DFT results

With r2SCAN+D4, we obtain for orthorhombic NOF in P212121 a formation enthalpy of -0.48 eV/atom.